DFT results

r2SCAN+rVV10 run on Cl6CsMnV(11-20) slab (P312), film 9.5 angstroms in thickness finished: E_vac − E_VBM = 6.1 eV